According to DFT-r2SCAN, Nb2Cr4Si3C3 (C2/c) has an intraband plasma frequency of 2.21 eV, an RMS Fermi velocity of 1.96 ×10⁵ m/s, a ρ·λ of 21.4 ×10⁻¹⁶ Ω m², a minimum plasma frequency of 2.04 eV, a maximum plasma energy ħω_p of 2.46 eV and a product of resistivity and electron mean free path along the most favourable axis of 17.8 ×10⁻¹⁶ Ω m².
According to DFT-r2SCAN, Mg3CuAu6 (P21/m) has an intraband plasma frequency of 5.94 eV, an RMS Fermi velocity of 9.33 ×10⁵ m/s, a ρ·λ of 13.8 ×10⁻¹⁶ Ω m², a minimum plasma frequency of 4.81 eV, a maximum plasma energy ħω_p of 7.12 eV and a product of resistivity and electron mean free path along the most favourable axis of 9.98 ×10⁻¹⁶ Ω m².
At the DFT-r2SCAN level, Mg7Zn (I4/mmm) shows an intraband plasma frequency of 7.75 eV, an RMS Fermi velocity of 11.3 ×10⁵ m/s, a ρ·λ of 9.51 ×10⁻¹⁶ Ω m², a minimum plasma frequency of 7.67 eV, a maximum plasma energy ħω_p of 7.89 eV and a product of resistivity and electron mean free path along the most favourable axis of 9.35 ×10⁻¹⁶ Ω m².
At the DFT-r2SCAN level, CoRuRh₂ (Pmmm) shows an intraband plasma frequency of 5.15 eV, an RMS Fermi velocity of 3.64 ×10⁵ m/s, a ρ·λ of 7.39 ×10⁻¹⁶ Ω m², a minimum plasma frequency of 3.96 eV, a maximum plasma energy ħω_p of 6.66 eV and a product of resistivity and electron mean free path along the most favourable axis of 4.87 ×10⁻¹⁶ Ω m².
At the DFT-r2SCAN level, RbCaRu₂O₈ (P3̄m1) shows an intraband plasma frequency of 0.58 eV, an RMS Fermi velocity of 0.60 ×10⁵ m/s, a ρ·λ of 93.4 ×10⁻¹⁶ Ω m², a minimum plasma frequency of 0.39 eV, a maximum plasma energy ħω_p of 0.65 eV and a product of resistivity and electron mean free path along the most favourable axis of 74.1 ×10⁻¹⁶ Ω m².
According to DFT-r2SCAN, Cu2Au6Ge (C2/m) has an intraband plasma frequency of 5.83 eV, an RMS Fermi velocity of 8.44 ×10⁵ m/s, a ρ·λ of 13.0 ×10⁻¹⁶ Ω m², a minimum plasma frequency of 5.38 eV, a maximum plasma energy ħω_p of 6.11 eV and a product of resistivity and electron mean free path along the most favourable axis of 11.9 ×10⁻¹⁶ Ω m².
At the DFT-r2SCAN level, Li₂Ca (Fd3̄m) shows an intraband plasma frequency of 5.80 eV, an RMS Fermi velocity of 7.19 ×10⁵ m/s and a ρ·λ of 11.0 ×10⁻¹⁶ Ω m².
At the DFT-r2SCAN level, ScRuZn2 (I4/mmm) shows an intraband plasma frequency of 5.14 eV, an RMS Fermi velocity of 6.72 ×10⁵ m/s, a ρ·λ of 12.8 ×10⁻¹⁶ Ω m², a minimum plasma frequency of 4.35 eV, a maximum plasma energy ħω_p of 5.49 eV and a product of resistivity and electron mean free path along the most favourable axis of 11.8 ×10⁻¹⁶ Ω m².
According to DFT-r2SCAN, Mn₂NiGe₂ (Pmc2₁) has an intraband plasma frequency of 2.41 eV, an RMS Fermi velocity of 2.47 ×10⁵ m/s, a ρ·λ of 23.6 ×10⁻¹⁶ Ω m², a minimum plasma frequency of 1.93 eV, a maximum plasma energy ħω_p of 3.12 eV and a product of resistivity and electron mean free path along the most favourable axis of 15.4 ×10⁻¹⁶ Ω m².
At the DFT-r2SCAN level, TiTaSi₂Sb₂ (P4mm) shows an intraband plasma frequency of 3.09 eV, an RMS Fermi velocity of 4.78 ×10⁵ m/s, a ρ·λ of 25.6 ×10⁻¹⁶ Ω m², a minimum plasma frequency of 1.95 eV, a maximum plasma energy ħω_p of 3.52 eV and a product of resistivity and electron mean free path along the most favourable axis of 20.1 ×10⁻¹⁶ Ω m².
According to DFT-r2SCAN, Mg₅InSn₄ (P4/mmm) has an intraband plasma frequency of 9.66 eV, an RMS Fermi velocity of 14.2 ×10⁵ m/s, a ρ·λ of 7.67 ×10⁻¹⁶ Ω m², a minimum plasma frequency of 9.10 eV, a maximum plasma energy ħω_p of 9.94 eV and a product of resistivity and electron mean free path along the most favourable axis of 7.21 ×10⁻¹⁶ Ω m².
According to DFT-r2SCAN, TaCoIr (C2/m) has an intraband plasma frequency of 3.39 eV, an RMS Fermi velocity of 3.69 ×10⁵ m/s, a ρ·λ of 17.8 ×10⁻¹⁶ Ω m², a minimum plasma frequency of 3.16 eV, a maximum plasma energy ħω_p of 3.72 eV and a product of resistivity and electron mean free path along the most favourable axis of 15.3 ×10⁻¹⁶ Ω m².
At the DFT-r2SCAN level, ScZrPTe (R3m) shows an intraband plasma frequency of 1.24 eV, an RMS Fermi velocity of 2.92 ×10⁵ m/s, a ρ·λ of 100 ×10⁻¹⁶ Ω m², a minimum plasma frequency of 0.99 eV, a maximum plasma energy ħω_p of 1.36 eV and a product of resistivity and electron mean free path along the most favourable axis of 86.2 ×10⁻¹⁶ Ω m².
According to DFT-r2SCAN, Ba5Ga2Al3Pb (P-6m2) has an intraband plasma frequency of 2.19 eV, an RMS Fermi velocity of 5.14 ×10⁵ m/s, a ρ·λ of 57.4 ×10⁻¹⁶ Ω m², a minimum plasma frequency of 1.72 eV, a maximum plasma energy ħω_p of 2.39 eV and a product of resistivity and electron mean free path along the most favourable axis of 50.6 ×10⁻¹⁶ Ω m².
According to DFT-r2SCAN, IrZn7 (Fm-3m) has an intraband plasma frequency of 6.28 eV, an RMS Fermi velocity of 7.36 ×10⁵ m/s and a ρ·λ of 10.1 ×10⁻¹⁶ Ω m².
According to r2SCAN+rVV10, Ba3GeCl2 (Immm) has an intraband plasma frequency of 0.84 eV, an RMS Fermi velocity of 2.64 ×10⁵ m/s, a ρ·λ of 195 ×10⁻¹⁶ Ω m², a minimum plasma frequency of 0.74 eV, a maximum plasma energy ħω_p of 0.91 eV and a product of resistivity and electron mean free path along the most favourable axis of 175 ×10⁻¹⁶ Ω m².
At the DFT-r2SCAN level, Pd3Sn2As (Cmc21) shows an intraband plasma frequency of 3.80 eV, an RMS Fermi velocity of 5.80 ×10⁵ m/s, a ρ·λ of 21.5 ×10⁻¹⁶ Ω m², a minimum plasma frequency of 3.47 eV, a maximum plasma energy ħω_p of 4.11 eV and a product of resistivity and electron mean free path along the most favourable axis of 20.0 ×10⁻¹⁶ Ω m².
At the DFT-r2SCAN level, ZrIr₇ (Fm3̄m) shows an intraband plasma frequency of 7.20 eV, an RMS Fermi velocity of 7.04 ×10⁵ m/s and a ρ·λ of 7.26 ×10⁻¹⁶ Ω m².
At the DFT-r2SCAN level, MgNiRhSn (F4̄3m) shows an intraband plasma frequency of 5.94 eV, an RMS Fermi velocity of 5.58 ×10⁵ m/s and a ρ·λ of 8.39 ×10⁻¹⁶ Ω m².
According to r2SCAN+rVV10, Y₈Pt₃PTe₄ (R3̄m) has an intraband plasma frequency of 2.06 eV, an RMS Fermi velocity of 2.38 ×10⁵ m/s, a ρ·λ of 31.3 ×10⁻¹⁶ Ω m², a minimum plasma frequency of 1.72 eV, a maximum plasma energy ħω_p of 2.60 eV and a product of resistivity and electron mean free path along the most favourable axis of 22.9 ×10⁻¹⁶ Ω m².
According to r2SCAN+rVV10, BaLa₅Te₈ (I4̄) has an intraband plasma frequency of 1.41 eV, an RMS Fermi velocity of 1.94 ×10⁵ m/s, a ρ·λ of 49.6 ×10⁻¹⁶ Ω m², a minimum plasma frequency of 1.33 eV, a maximum plasma energy ħω_p of 1.54 eV and a product of resistivity and electron mean free path along the most favourable axis of 44.0 ×10⁻¹⁶ Ω m².
At the DFT-r2SCAN level, Zr2Ti2In3 (Cmmm) shows an intraband plasma frequency of 2.61 eV, an RMS Fermi velocity of 3.32 ×10⁵ m/s, a ρ·λ of 26.0 ×10⁻¹⁶ Ω m², a minimum plasma frequency of 1.72 eV, a maximum plasma energy ħω_p of 2.99 eV and a product of resistivity and electron mean free path along the most favourable axis of 18.5 ×10⁻¹⁶ Ω m².
According to DFT-r2SCAN, SrAg₄Sn₂ (P4₂/mnm) has an intraband plasma frequency of 4.23 eV, an RMS Fermi velocity of 5.70 ×10⁵ m/s, a ρ·λ of 16.9 ×10⁻¹⁶ Ω m², a minimum plasma frequency of 3.83 eV, a maximum plasma energy ħω_p of 4.93 eV and a product of resistivity and electron mean free path along the most favourable axis of 13.2 ×10⁻¹⁶ Ω m².
According to DFT-r2SCAN, Sc₂Ir₂Zn (C2/c) has an intraband plasma frequency of 2.31 eV, an RMS Fermi velocity of 3.19 ×10⁵ m/s, a ρ·λ of 32.8 ×10⁻¹⁶ Ω m², a minimum plasma frequency of 2.14 eV, a maximum plasma energy ħω_p of 2.59 eV and a product of resistivity and electron mean free path along the most favourable axis of 27.6 ×10⁻¹⁶ Ω m².